Simulation summary

rVV10 gives triclinic C16H22N2O4S (P1, No. 1) a maximum distance from H to its first-shell neighbors of 1.100 Å.
PET-MAD-S 1.6 (machine-learned potential) gives Hg5Se4Te (R3m) a G_H of 12.64 GPa, an isotropic Young's modulus in the Voigt–Reuss–Hill (VRH) scheme of 34.60 GPa, an elastic stiffness constant C11 of 65.75 GPa, an elastic stiffness constant C12 of 34.65 GPa, an elastic stiffness constant C13 of 30.80 GPa and an elastic stiffness constant C33 of 71.46 GPa.